Simulation summary

harmonic transition-state theory on RPBE//rev-vdW-DF2 run on the reaction BH2Cl* → BHCl* + H* on Mo(111) (remark: the barrier may be far too high, as the path may not begin at the reactant's lowest pose; a reactant or product has no intact minimum) finished: decadic logarithm of the forward rate coefficient in s⁻¹ at 200 °C = 8.9, decadic logarithm of the forward rate coefficient in s⁻¹ at 300 °C = 9.6, decadic logarithm of the forward rate coefficient in s⁻¹ at 400 °C = 10.2
harmonic transition-state theory on r2SCAN+rVV10//rev-vdW-DF2 run on HCOOH(ads) → CHOH(ads) + O(ads) on acetylacetonate-covered Rh(111) (1.3 ligands/nm²), 1.57 nm² cell, acac: acetylacetonate (remark: the same calculation in rev-vdW-DF2 missed its lab check on clean surfaces' barriers; the barrier may be too high, as the path starts above the reactants' lowest state; the slab's lower magnetic state isn't used) finished: decadic logarithm of the forward rate coefficient in s⁻¹ at 200 °C = 0.8, decadic logarithm of the forward rate coefficient in s⁻¹ at 300 °C = 2.8, decadic logarithm of the forward rate coefficient in s⁻¹ at 400 °C = 4.2, log10 of the reverse rate coefficient in s⁻¹ per surface site at 300 °C, for unit coverages of the reacting species = 2.8